Computed values

Calculations on orthorhombic NaB15 [Imma] with PBE0 yield a theoretical VBM–CBM gap of 1.21 eV. As measured, Al2O3 (R-3c) has a = 4.758 Å (sapphire). With HSE06+D3, we obtain for sapphire (Al2O3) a lattice parameter a of 4.722 Å and a c-axis length of 12.889 Å. In the lab, ZnS (P63mc) shows a band gap of 3.91 eV (2H, 2 K, gap at Gamma). With r2SCAN0, we obtain for wurtzite ZnS (single point on the r2SCAN geometry) a theoretical VBM–CBM gap of 4.46 eV. Experiment gives MoC (hexagonal) a Poisson's ratio of 0.204. Calculations on gamma'-MoC [P6_3/mmc] with vdW-DF-cx yield a modulus of elasticity in shear (isotropic) of 145 GPa, a Young's modulus (isotropic average) of 381 GPa, a Poisson's ratio of a randomly oriented polycrystal of 0.319, an elastic tensor component C11 of 531 GPa, an elastic tensor component C12 of 170 GPa and an elastic tensor component C13 of 327 GPa.